Simulation summary

HSE06 predicts that V_O defect in amorphous In-Ga-Zn oxide, In/Ga/Zn = 4/1/1 (23 sampled sites that can trap electrons, Fermi level at the conduction band minimum) (remark: a learned potential made the glass; not checked against measurements) has a site fraction with stable q = +2 of 96 % and a site fraction with stable q = 0 of 4 %.
HISS gives low-density amorphous InGaZnO4 (mass density 4.75 g/cm³) containing an H_i defect (168-atom sample no. 6) (remark: a learned potential made the glass; not checked against measurements) an E_c − E(+1/-1) between the ground-state sites of the two charge states (q = -1: hydride only) of -0.28 eV and a thermodynamic (+1/-1) level measured downwards from the conduction band minimum, with the site optimized separately for each charge state of 0.00 eV.